Relaxed structures from a DFT study of the gas-phase protolysis WH2Cp2 + HBr → WH2CpBr + CpH

They can include metastable forms and fragments. Learned potentials proposed many of the starting structures.

A free molecule (1 Br, 5 C, 7 H and 1 W atoms, singlet), relaxed in ωB97X-D3(BJ):
14
pbc="F F F"
W 0.781 0.688 0.558
Br 2.811 1.833 1.097
C -0.946 -0.912 0.496
H -1.456 -1.305 1.374
C -1.366 0.186 -0.271
H -2.254 0.787 -0.085
C -0.394 0.432 -1.292
H -0.463 1.205 -2.057
C 0.639 -0.576 -1.176
H 1.466 -0.741 -1.865
C 0.301 -1.386 -0.024
H 0.855 -2.246 0.35
H -0.332 1.926 0.811
H 0.358 0.11 2.082

The products' complex (1 Br, 10 C, 13 H and 1 W atoms, singlet), relaxed in ωB97X-D3(BJ):
25
pbc="F F F"
W -0.121 0.477 -0.049
C 1.674 1.043 -1.426
H 2.569 1.52 -1.032
C 0.535 1.708 -1.948
H 0.385 2.784 -1.967
C -0.415 0.735 -2.362
H -1.384 0.942 -2.811
C 0.142 -0.551 -2.102
H -0.316 -1.507 -2.345
C 1.433 -0.36 -1.521
H 2.13 -1.143 -1.237
C 0.436 -1.42 0.976
H 1.204 -2.117 0.637
C 0.366 -0.924 2.411
H 0.118 -1.71 3.155
C -0.786 0.035 2.144
H -1.082 0.847 2.808
C -1.695 -0.596 1.26
H -2.76 -0.397 1.153
C -0.927 -1.515 0.477
H -1.333 -2.198 -0.266
H 1.065 1.049 1.017
H -1.764 0.791 -0.34
Br -0.755 2.917 0.642
H 1.28 -0.406 2.727
